Formula & Symmetry & Functional & Result \\
\hline
Cr2CaF12 & #2 & r2SCAN+U+rVV10 & bulk modulus 19 GPa \\
FeMn2 & #8 & r2SCAN & mean Bader basin volume (Mn) 12.8 Å³; mean Bader basin volume (Fe) 13.3 Å³ \\
Y4RuSe2 & Cmcm & r2SCAN+rVV10 & absorption of a small sphere in water (400 to 700 nm) 19 μm²/μm³; absorption of a small sphere in water (700 to 1350 nm) 8.7 μm²/μm³ \\
Ga3CuV12 & #47 & r2SCAN & electrons per atom (filled shells, Ga 4p) 2.8; band centre from the Fermi level (filled shells, Ga 4p) -2.93 eV \\